Simulation summary

compound, space group, case, theory, remark, result
MnBi2GeS6, R3, "Mg substitutional on Bi (MgBi) (site 1 of 2), 1 in 6", HSE06 hybrid DFT, "not the ground state; doubtful: the moment doesn't fit the electron count, so bands are partly filled on this k-mesh", theoretical HOMO-LUMO gap 0.000 eV; M_tot per cell 11 μB; largest on-site spin moment 4.363 μB
Sr-Pd-Bi compound SrPd2Bi, R-3m, "Mg substitutional on Bi (MgBi), 1 in 8", r2SCAN meta-GGA, -, lattice parameter a 4.724 Å; cell length c 15.44 Å; average distance from the dopant site to its 6 nearest neighbors 2.688 Å; change in average atomic volume -0.774 %